HfPt2S2Se4 (space group Cm) by r²SCAN+rVV10 => effective mass of electrons 0.43 m0